Relaxed structures from a DFT study of pyridine adsorbed on GaN(10-10), with one OH on each top Ga and one H on each top N

They can include metastable forms and reference structures, such as a clean host or a free molecule. Learned potentials proposed many of the starting structures, and made any amorphous part.

A slab (C5Ga48H29N49O12), relaxed in r2SCAN+rVV10 with the first 66 atoms held:
143
Lattice="10.8451 0 0 -4.9375 9.0948 0 0 0 35" pbc="T T F"
H 3.904 1.335 5
H 6.695 2.85 5.001
H -1.358 4.366 5.001
H 1.434 5.881 5.001
H 4.227 7.397 5
H -3.826 8.913 5
O 1.875 0.175 5.474
O 4.667 1.692 5.474
O 7.458 3.207 5.474
O -0.595 4.723 5.474
O 2.197 6.238 5.474
O 4.99 7.754 5.474
H 8.355 1.286 6.27
H 0.302 2.801 6.27
H 3.094 4.317 6.27
H 5.886 5.833 6.27
H -2.167 7.349 6.27
H 0.626 8.865 6.27
Ga 1.416 0.73 7.147
Ga 4.208 2.245 7.147
Ga 7 3.761 7.147
Ga -1.053 5.277 7.147
Ga 1.739 6.793 7.147
Ga 4.531 8.308 7.147
N 8.535 0.926 7.213
N 0.482 2.442 7.213
N 3.275 3.957 7.213
N 6.067 5.473 7.213
N -1.986 6.989 7.213
N 0.806 8.505 7.213
Ga 6.812 0.773 8.089
N 3.098 0.956 8.089
Ga -1.241 2.288 8.089
N 5.89 2.471 8.09
Ga 1.551 3.804 8.089
N -2.163 3.987 8.09
Ga 4.343 5.32 8.089
N 0.629 5.503 8.089
Ga -3.71 6.836 8.089
N 3.421 7.019 8.089
Ga -0.918 8.352 8.089
N -4.632 8.535 8.089
Ga 0.002 0.001 9.917
N 7.124 0.199 9.915
Ga 2.794 1.516 9.917
N -0.929 1.715 9.915
Ga 5.586 3.032 9.918
N 1.863 3.231 9.915
Ga -2.467 4.548 9.918
N 4.656 4.747 9.915
Ga 0.325 6.064 9.917
N -3.397 6.262 9.915
Ga 3.117 7.58 9.917
N -0.605 7.778 9.915
Ga 5.424 0.001 10.837
N 1.702 0.199 10.839
Ga 8.216 1.518 10.838
N 4.494 1.715 10.839
Ga 0.163 3.033 10.837
N 7.285 3.231 10.84
Ga 2.955 4.549 10.837
N -0.767 4.746 10.839
Ga 5.747 6.064 10.838
N 2.025 6.262 10.839
Ga -2.306 7.58 10.837
N 4.817 7.778 10.839
Ga 1.4 0.76 12.672
N 8.523 0.957 12.664
Ga 4.188 2.274 12.672
N 0.472 2.474 12.668
Ga 6.981 3.792 12.671
N 3.258 3.987 12.668
Ga -1.07 5.308 12.672
N 6.051 5.502 12.663
Ga 1.719 6.822 12.672
N -1.996 7.023 12.67
Ga 4.513 8.339 12.669
N 0.788 8.534 12.672
Ga 6.821 0.761 13.582
N 3.099 0.956 13.6
Ga -1.23 2.275 13.582
N 5.889 2.472 13.591
Ga 1.56 3.792 13.594
N -2.161 3.986 13.589
Ga 4.352 5.306 13.584
N 0.628 5.506 13.601
Ga -3.702 6.823 13.577
N 3.422 7.019 13.589
Ga -0.908 8.337 13.607
N -4.631 8.537 13.59
Ga -0.002 0.015 15.415
N 7.134 0.203 15.403
Ga 2.788 1.528 15.427
N -0.919 1.716 15.408
Ga 5.577 3.046 15.416
N 1.867 3.23 15.427
Ga -2.476 4.565 15.411
N 4.656 4.744 15.409
Ga 0.316 6.083 15.428
N 7.445 6.256 15.391
Ga 3.11 7.597 15.412
N -0.606 7.781 15.45
N 1.719 0.166 16.299
Ga 8.238 1.49 16.34
N 4.513 1.685 16.3
N 7.304 3.2 16.287
N -0.755 4.722 16.298
Ga 5.767 6.031 16.346
N 2.044 6.237 16.294
N 4.836 7.746 16.285
Ga 0.173 3.01 16.352
Ga 2.974 4.525 16.356
Ga -2.31 7.533 16.373
Ga 0.52 9.071 16.374
H 1.518 0.509 17.244
H 4.312 2.04 17.24
H 7.105 3.545 17.232
H -0.961 5.068 17.242
H 1.852 6.592 17.238
H 4.639 8.089 17.23
O 8.505 0.837 18.027
O 0.354 2.317 18.031
O 3.243 3.878 18.039
O 6.006 5.378 18.031
O -2.214 6.75 18.009
O 0.945 8.501 18.048
H 1.765 8.93 18.34
H 9.257 1.285 18.44
H 6.828 5.771 18.373
H 1.059 2.744 18.534
H 3.993 4.326 18.453
H -2.057 7.433 18.701
H 4.565 0.617 19.565
N -2.267 8.944 19.725
C 3.574 0.803 19.972
H -4.212 8.315 19.97
C 1.433 0.012 20.2
C 3.274 1.951 20.691
H 4.034 2.705 20.849
C 1.047 1.121 20.939
C 1.987 2.112 21.185
H 0.028 1.209 21.294
H 1.716 2.999 21.745

A slab (C5Ga48H29N49O12), relaxed in r2SCAN+rVV10 with the first 66 atoms held:
143
Lattice="10.8451 0 0 -4.9375 9.0948 0 0 0 35" pbc="T T F"
H 3.904 1.335 5
H 6.695 2.85 5.001
H -1.358 4.366 5.001
H 1.434 5.881 5.001
H 4.227 7.397 5
H -3.826 8.913 5
O 1.875 0.175 5.474
O 4.667 1.692 5.474
O 7.458 3.207 5.474
O -0.595 4.723 5.474
O 2.197 6.238 5.474
O 4.99 7.754 5.474
H 8.355 1.286 6.27
H 0.302 2.801 6.27
H 3.094 4.317 6.27
H 5.886 5.833 6.27
H -2.167 7.349 6.27
H 0.626 8.865 6.27
Ga 1.416 0.73 7.147
Ga 4.208 2.245 7.147
Ga 7 3.761 7.147
Ga -1.053 5.277 7.147
Ga 1.739 6.793 7.147
Ga 4.531 8.308 7.147
N 8.535 0.926 7.213
N 0.482 2.442 7.213
N 3.275 3.957 7.213
N 6.067 5.473 7.213
N -1.986 6.989 7.213
N 0.806 8.505 7.213
Ga 6.812 0.773 8.089
N 3.098 0.956 8.089
Ga -1.241 2.288 8.089
N 5.89 2.471 8.09
Ga 1.551 3.804 8.089
N -2.163 3.987 8.09
Ga 4.343 5.32 8.089
N 0.629 5.503 8.089
Ga -3.71 6.836 8.089
N 3.421 7.019 8.089
Ga -0.918 8.352 8.089
N -4.632 8.535 8.089
Ga 0.002 0.001 9.917
N 7.124 0.199 9.915
Ga 2.794 1.516 9.917
N -0.929 1.715 9.915
Ga 5.586 3.032 9.918
N 1.863 3.231 9.915
Ga -2.467 4.548 9.918
N 4.656 4.747 9.915
Ga 0.325 6.064 9.917
N -3.397 6.262 9.915
Ga 3.117 7.58 9.917
N -0.605 7.778 9.915
Ga 5.424 0.001 10.837
N 1.702 0.199 10.839
Ga 8.216 1.518 10.838
N 4.494 1.715 10.839
Ga 0.163 3.033 10.837
N 7.285 3.231 10.84
Ga 2.955 4.549 10.837
N -0.767 4.746 10.839
Ga 5.747 6.064 10.838
N 2.025 6.262 10.839
Ga -2.306 7.58 10.837
N 4.817 7.778 10.839
Ga 1.401 0.76 12.672
N 8.521 0.957 12.665
Ga 4.19 2.273 12.671
N 0.472 2.474 12.669
Ga 6.982 3.792 12.672
N 3.259 3.987 12.667
Ga -1.072 5.308 12.671
N 6.052 5.503 12.663
Ga 1.72 6.823 12.671
N -1.996 7.023 12.671
Ga 4.512 8.34 12.667
N 0.786 8.534 12.676
Ga 6.82 0.76 13.585
N 3.102 0.955 13.598
Ga -1.233 2.277 13.581
N 5.89 2.472 13.591
Ga 1.562 3.793 13.591
N -2.162 3.989 13.594
Ga 4.353 5.306 13.583
N 0.628 5.506 13.597
Ga -3.702 6.823 13.581
N 3.422 7.019 13.587
Ga -0.91 8.334 13.613
N -4.633 8.536 13.584
Ga -0.007 0.016 15.407
N 7.131 0.204 15.408
Ga 2.792 1.531 15.423
N -0.926 1.715 15.404
Ga 5.577 3.044 15.416
N 1.874 3.234 15.423
Ga -2.478 4.572 15.418
N 4.659 4.742 15.406
Ga 0.32 6.077 15.424
N -3.399 6.263 15.397
Ga 3.112 7.599 15.409
N -0.609 7.772 15.464
N 1.711 0.179 16.275
Ga 8.235 1.493 16.346
N 4.517 1.68 16.305
Ga 0.181 2.998 16.338
N 7.303 3.204 16.289
N -0.749 4.714 16.293
Ga 5.766 6.031 16.345
N 2.048 6.234 16.285
N 4.836 7.748 16.284
Ga 2.98 4.525 16.358
Ga -2.317 7.555 16.385
Ga 0.519 9.064 16.383
H 1.514 0.503 17.227
H 4.314 2.037 17.244
H 7.098 3.55 17.232
H 1.854 6.608 17.221
H 4.644 8.088 17.231
H -0.891 5.009 17.265
O 8.494 0.867 18.042
O 0.374 2.295 18.012
O 3.271 3.894 18.044
O 5.993 5.373 18.032
O 0.941 8.425 18.035
O -2.456 7.045 18.112
H 9.276 1.286 18.433
H 4.047 4.33 18.425
H 6.722 5.888 18.42
H 1.699 8.912 18.391
H 1.046 2.754 18.531
H -1.666 6.668 18.548
N -0.601 5.38 19.42
H 1.238 6.294 19.39
H 8.46 4.364 19.587
C 0.672 5.468 19.812
C -1.355 4.402 19.933
C 1.244 4.58 20.712
C -0.876 3.481 20.85
H 2.288 4.678 20.978
H 9.319 2.704 21.23
C 0.454 3.569 21.242
H 0.87 2.856 21.943

A slab (C5Ga48H29N49O12), relaxed in r2SCAN+rVV10 with the first 66 atoms held:
143
Lattice="10.8451 0 0 -4.9375 9.0948 0 0 0 35" pbc="T T F"
H 3.904 1.335 5
H 6.695 2.85 5.001
H -1.358 4.366 5.001
H 1.434 5.881 5.001
H 4.227 7.397 5
H -3.826 8.913 5
O 1.875 0.175 5.474
O 4.667 1.692 5.474
O 7.458 3.207 5.474
O -0.595 4.723 5.474
O 2.197 6.238 5.474
O 4.99 7.754 5.474
H 8.355 1.286 6.27
H 0.302 2.801 6.27
H 3.094 4.317 6.27
H 5.886 5.833 6.27
H -2.167 7.349 6.27
H 0.626 8.865 6.27
Ga 1.416 0.73 7.147
Ga 4.208 2.245 7.147
Ga 7 3.761 7.147
Ga -1.053 5.277 7.147
Ga 1.739 6.793 7.147
Ga 4.531 8.308 7.147
N 8.535 0.926 7.213
N 0.482 2.442 7.213
N 3.275 3.957 7.213
N 6.067 5.473 7.213
N -1.986 6.989 7.213
N 0.806 8.505 7.213
Ga 6.812 0.773 8.089
N 3.098 0.956 8.089
Ga -1.241 2.288 8.089
N 5.89 2.471 8.09
Ga 1.551 3.804 8.089
N -2.163 3.987 8.09
Ga 4.343 5.32 8.089
N 0.629 5.503 8.089
Ga -3.71 6.836 8.089
N 3.421 7.019 8.089
Ga -0.918 8.352 8.089
N -4.632 8.535 8.089
Ga 0.002 0.001 9.917
N 7.124 0.199 9.915
Ga 2.794 1.516 9.917
N -0.929 1.715 9.915
Ga 5.586 3.032 9.918
N 1.863 3.231 9.915
Ga -2.467 4.548 9.918
N 4.656 4.747 9.915
Ga 0.325 6.064 9.917
N -3.397 6.262 9.915
Ga 3.117 7.58 9.917
N -0.605 7.778 9.915
Ga 5.424 0.001 10.837
N 1.702 0.199 10.839
Ga 8.216 1.518 10.838
N 4.494 1.715 10.839
Ga 0.163 3.033 10.837
N 7.285 3.231 10.84
Ga 2.955 4.549 10.837
N -0.767 4.746 10.839
Ga 5.747 6.064 10.838
N 2.025 6.262 10.839
Ga -2.306 7.58 10.837
N 4.817 7.778 10.839
Ga 1.4 0.76 12.672
N 8.522 0.957 12.665
Ga 4.188 2.273 12.672
N 0.472 2.474 12.668
Ga 6.981 3.791 12.67
N 3.257 3.986 12.668
Ga -1.07 5.308 12.672
N 6.05 5.502 12.662
Ga 1.719 6.822 12.672
N -1.996 7.023 12.67
Ga 4.512 8.339 12.669
N 0.787 8.534 12.672
Ga 6.821 0.76 13.583
N 3.098 0.955 13.601
Ga -1.23 2.275 13.582
N 5.889 2.472 13.591
Ga 1.56 3.792 13.594
N -2.161 3.985 13.589
Ga 4.351 5.306 13.583
N 0.628 5.506 13.601
Ga -3.703 6.822 13.577
N 3.421 7.019 13.589
Ga -0.909 8.337 13.607
N -4.632 8.537 13.59
Ga -0.003 0.015 15.415
N 7.133 0.202 15.404
Ga 2.787 1.528 15.427
N -0.92 1.716 15.408
Ga 5.576 3.046 15.415
N 1.866 3.23 15.427
Ga -2.477 4.565 15.411
N 4.655 4.743 15.407
Ga 0.315 6.083 15.429
N 7.443 6.255 15.389
Ga 3.11 7.596 15.412
N -0.607 7.78 15.451
N 1.718 0.165 16.3
Ga 8.237 1.489 16.341
N 4.511 1.685 16.298
N 7.304 3.199 16.287
N -0.756 4.722 16.298
Ga 5.766 6.03 16.345
N 2.043 6.237 16.295
N 4.836 7.746 16.285
Ga 0.173 3.01 16.353
Ga 2.974 4.525 16.356
Ga -2.312 7.531 16.375
Ga 0.518 9.071 16.374
H 1.516 0.509 17.245
H 4.312 2.041 17.239
H 7.104 3.545 17.232
H -0.962 5.067 17.243
H 1.852 6.591 17.239
H 4.639 8.088 17.23
O 8.506 0.836 18.027
O 0.356 2.316 18.031
O 3.246 3.881 18.04
O 6 5.376 18.031
O -2.222 6.74 18.006
O 0.934 8.508 18.053
H 1.753 8.936 18.347
H 9.258 1.284 18.441
H 4 4.329 18.449
H 6.825 5.765 18.37
H 1.061 2.745 18.534
H -2.119 7.42 18.712
H 4.464 0.554 19.548
N -2.375 8.901 19.752
C 3.481 0.754 19.968
H -4.322 8.297 20.038
C -3.602 9.085 20.244
C 3.204 1.917 20.675
H 3.975 2.665 20.808
C 0.973 1.114 20.972
C 1.928 2.098 21.188
H -0.039 1.219 21.343
H 1.677 2.996 21.739

A slab (C5Ga48H29N49O12), relaxed in r2SCAN+rVV10 with the first 66 atoms held:
143
Lattice="10.8451 0 0 -4.9375 9.0948 0 0 0 35" pbc="T T F"
H 3.904 1.335 5
H 6.695 2.85 5.001
H -1.358 4.366 5.001
H 1.434 5.881 5.001
H 4.227 7.397 5
H -3.826 8.913 5
O 1.875 0.175 5.474
O 4.667 1.692 5.474
O 7.458 3.207 5.474
O -0.595 4.723 5.474
O 2.197 6.238 5.474
O 4.99 7.754 5.474
H 8.355 1.286 6.27
H 0.302 2.801 6.27
H 3.094 4.317 6.27
H 5.886 5.833 6.27
H -2.167 7.349 6.27
H 0.626 8.865 6.27
Ga 1.416 0.73 7.147
Ga 4.208 2.245 7.147
Ga 7 3.761 7.147
Ga -1.053 5.277 7.147
Ga 1.739 6.793 7.147
Ga 4.531 8.308 7.147
N 8.535 0.926 7.213
N 0.482 2.442 7.213
N 3.275 3.957 7.213
N 6.067 5.473 7.213
N -1.986 6.989 7.213
N 0.806 8.505 7.213
Ga 6.812 0.773 8.089
N 3.098 0.956 8.089
Ga -1.241 2.288 8.089
N 5.89 2.471 8.09
Ga 1.551 3.804 8.089
N -2.163 3.987 8.09
Ga 4.343 5.32 8.089
N 0.629 5.503 8.089
Ga -3.71 6.836 8.089
N 3.421 7.019 8.089
Ga -0.918 8.352 8.089
N -4.632 8.535 8.089
Ga 0.002 0.001 9.917
N 7.124 0.199 9.915
Ga 2.794 1.516 9.917
N -0.929 1.715 9.915
Ga 5.586 3.032 9.918
N 1.863 3.231 9.915
Ga -2.467 4.548 9.918
N 4.656 4.747 9.915
Ga 0.325 6.064 9.917
N -3.397 6.262 9.915
Ga 3.117 7.58 9.917
N -0.605 7.778 9.915
Ga 5.424 0.001 10.837
N 1.702 0.199 10.839
Ga 8.216 1.518 10.838
N 4.494 1.715 10.839
Ga 0.163 3.033 10.837
N 7.285 3.231 10.84
Ga 2.955 4.549 10.837
N -0.767 4.746 10.839
Ga 5.747 6.064 10.838
N 2.025 6.262 10.839
Ga -2.306 7.58 10.837
N 4.817 7.778 10.839
Ga 1.4 0.76 12.672
N 8.523 0.957 12.664
Ga 4.188 2.274 12.672
N 0.472 2.474 12.668
Ga 6.981 3.792 12.671
N 3.258 3.986 12.668
Ga -1.07 5.308 12.672
N 6.051 5.502 12.663
Ga 1.719 6.822 12.672
N -1.996 7.023 12.67
Ga 4.513 8.339 12.669
N 0.787 8.534 12.672
Ga 6.821 0.761 13.581
N 3.099 0.956 13.601
Ga -1.23 2.275 13.582
N 5.889 2.472 13.591
Ga 1.56 3.792 13.593
N -2.161 3.986 13.589
Ga 4.352 5.305 13.584
N 0.628 5.506 13.601
Ga -3.702 6.823 13.578
N 3.422 7.018 13.589
Ga -0.908 8.337 13.607
N -4.631 8.537 13.59
Ga -0.002 0.015 15.415
N 7.135 0.203 15.402
Ga 2.788 1.528 15.427
N -0.919 1.717 15.407
Ga 5.577 3.045 15.416
N 1.866 3.229 15.426
Ga -2.476 4.565 15.411
N 4.655 4.742 15.409
Ga 0.316 6.083 15.428
N 7.444 6.256 15.392
Ga 3.11 7.596 15.411
N -0.606 7.78 15.451
N 1.718 0.167 16.299
Ga 8.238 1.49 16.339
N 4.513 1.683 16.3
N 7.304 3.2 16.287
N -0.756 4.722 16.298
Ga 5.766 6.03 16.347
N 2.045 6.236 16.294
N 4.837 7.746 16.285
Ga 0.173 3.01 16.352
Ga 2.973 4.524 16.356
Ga -2.312 7.534 16.375
Ga 0.521 9.069 16.373
H 1.518 0.51 17.244
H 4.312 2.039 17.241
H 7.105 3.546 17.231
H -0.959 5.066 17.243
H 1.853 6.593 17.236
H 4.639 8.089 17.23
O 8.506 0.836 18.025
O 0.354 2.32 18.032
O 3.229 3.869 18.038
O 6.004 5.374 18.031
O -2.223 6.761 18.015
O 0.959 8.493 18.043
H 1.779 8.925 18.331
H 9.256 1.286 18.44
H 6.821 5.773 18.377
H 1.064 2.746 18.529
H 3.975 4.316 18.464
H -2.083 7.447 18.707
H 4.606 0.529 19.574
N -2.268 8.966 19.738
C 3.63 0.769 19.987
H -4.246 8.453 19.987
C 1.447 0.105 20.218
C 3.401 1.928 20.714
H 4.205 2.634 20.875
C 1.129 1.231 20.965
C 2.127 2.163 21.214
H 0.118 1.377 21.324
H 1.912 3.062 21.779
